Computed values

r²SCAN+rVV10 run on C14H13F3O5 (space group P-1) finished: Bader volume averaged over C sites = 8.1 Å3, Bader volume averaged over H sites = 6.1 Å3, Bader volume averaged over O sites = 14.7 Å3, Bader volume averaged over F sites = 15.1 Å3
DFT-r2SCAN run on Li3TaO4 (space group P2/c) finished: Bader volume averaged over Li sites = 3.0 Å3, Bader volume averaged over Ta sites = 9.0 Å3, Bader volume averaged over O sites = 14.1 Å3
DFT-r2SCAN run on ordered Zr₀.₅Ti₀.₅Rh (space group P4/mmm) finished: Bader volume averaged over Zr sites = 14.3 Å3, Bader volume averaged over Ti sites = 9.1 Å3, Bader volume averaged over Rh sites = 20.4 Å3
DFT-r2SCAN run on BaAg₂Ga₂ (space group I4/mmm) finished: Bader volume averaged over Ba sites = 26.4 Å3, Bader volume averaged over Ag sites = 23.7 Å3, Bader volume averaged over Ga sites = 21.7 Å3
DFT-r2SCAN run on Y2IrAs (space group Amm2) finished: Bader volume averaged over Y sites = 15.2 Å3, Bader volume averaged over Ir sites = 30.1 Å3, Bader volume averaged over As sites = 27.2 Å3
DFT-r2SCAN run on Sc2Ga2Te (space group R-3m) finished: Bader volume averaged over Sc sites = 12.3 Å3, Bader volume averaged over Ga sites = 22.4 Å3, Bader volume averaged over Te sites = 37.4 Å3
r²SCAN+U+rVV10 run on RbTl₂MoBr₈ (space group P2/m) finished: Bader volume averaged over Rb sites = 28.4 Å3, Bader volume averaged over Tl sites = 26.2 Å3, Bader volume averaged over Mo sites = 14.9 Å3, Bader volume averaged over Br sites = 36.8 Å3
DFT-r2SCAN run on Pd₈ZnAs₂ (space group Cm) finished: Bader volume averaged over Pd sites = 16.0 Å3, Bader volume averaged over Zn sites = 12.0 Å3, Bader volume averaged over As sites = 14.2 Å3
r²SCAN+rVV10 run on C6H6CeNO8S (space group P-1) finished: Bader volume averaged over N sites = 8.7 Å3, Bader volume averaged over H sites = 4.3 Å3, Bader volume averaged over Ce sites = 16.9 Å3, Bader volume averaged over C sites = 9.1 Å3, Bader volume averaged over O sites = 15.2 Å3, Bader volume averaged over S sites = 3.5 Å3
DFT-r2SCAN run on Ti2PdCu2 (space group P4/nmm) finished: Bader volume averaged over Ti sites = 11.2 Å3, Bader volume averaged over Pd sites = 18.5 Å3, Bader volume averaged over Cu sites = 14.9 Å3
DFT-r2SCAN run on ZrTiNb (space group Pm) finished: Bader volume averaged over Zr sites = 20.8 Å3, Bader volume averaged over Ti sites = 15.4 Å3, Bader volume averaged over Nb sites = 22.3 Å3
DFT-r2SCAN run on Ni₅InSe₈ (space group F4̄3m) finished: Bader volume averaged over Ni sites = 11.8 Å3, Bader volume averaged over In sites = 20.0 Å3, Bader volume averaged over Se sites = 24.6 Å3
DFT-r2SCAN run on Ni₂RuPt₃ (space group Cmmm) finished: Bader volume averaged over Ni sites = 10.1 Å3, Bader volume averaged over Ru sites = 13.0 Å3, Bader volume averaged over Pt sites = 16.1 Å3
DFT-r2SCAN run on ScNi₉Zn₂ (space group P4/mmm) finished: Bader volume averaged over Sc sites = 9.2 Å3, Bader volume averaged over Ni sites = 12.0 Å3, Bader volume averaged over Zn sites = 10.5 Å3
r²SCAN+U run on NiIrO₄ (space group P2/c) finished: Bader volume averaged over Ni sites = 8.3 Å3, Bader volume averaged over Ir sites = 10.8 Å3, Bader volume averaged over O sites = 10.7 Å3
DFT-r2SCAN run on ScNiPtZn (space group I-4m2) finished: Bader volume averaged over Sc sites = 9.6 Å3, Bader volume averaged over Ni sites = 14.1 Å3, Bader volume averaged over Pt sites = 22.0 Å3, Bader volume averaged over Zn sites = 12.8 Å3